Simulation summary

| Compound | Space group | Case | Method | Remark | Electron affinity [eV] | measured |
|---|---|---|---|---|---|---|
| GaAl2AsSb2 | Imm2 | (010) surface, 19.1 Å film | rSCAN | - | 4.31 | - |
| HfSn3S8 | - | sheet | DFT-LDA | - | 6.13 | - |
| SrCd2P2 | P-3m1 | (0001) surface, 7.3 Å film | GGA-PBE | - | 3.49 | - |
| monoclinic iridium cobalt silicide (IrCoSi2) | P2_1, monoclinic | (100) slab, 4.6 Å thick film | revPBE | - | 4.50 | - |
| HfZrS4 | C2/m | sheet, 2 layers | rev-vdW-DF2 | - | 5.51 | - |
| (100)-oriented tetragonal hafnium(IV) oxide surface | - | 21.6 Å thick film | rev-vdW-DF2 | - | 2.33 | HfO2 (phase not stated): electron affinity 2.7 eV |
| BaSrF4 | R-3m | (11-20) surface, 6.4 Å film | revTPSS | - | 0.74 | - |
| Al2O3 | - | (100) film, about 12 Å thick, with Sc for the outermost Al | AM05 | doubtful | 3.09 | - |
| RbTlTe | Pnma | (010) surface, 5.1 Å film | GGA-PBEsol | - | 1.36 | - |
| Janus SnSSe | P3m1 | sheet, 3 layers | PBE+D3(BJ) | doubtful | 5.04 | - |
| orthorhombic gallium aluminum antimonide (Ga2AlSb3) | Imm2, orthorhombic | (100) slab, 8.8 Å thick film | GGA-PBE | - | 3.93 | - |
| (11-20)-oriented α-silver gallate surface | - | 7.5 Å thick film | r²SCAN | - | 4.27 | - |